First-principles data

Q: What does DFT-PBEsol give for Fe₄CoNi₃ in Fmm2, orthorhombic (remark: not the ground state)?
A: The calculated band-gap energy is 0.0 eV.

Task: estimate the BEEF-vdW result for SrLa₂Pd₉ in R-3m, rhombohedral (at 4 GPa).
Answer: average DOS within approximately ±0.4 eV of the Fermi level 0.524 states/eV per atom

Task: estimate the DFT-PBEsol result for Cd₄MnPd₅ in P4/mmm, tetragonal (remark: not the ground state).
Answer: K_0 140 GPa

Q: What does DFT-HSE06 give for Hf₂CAs in P6₃/mmc, hexagonal?
A: The V/N is 16 A^3/atom.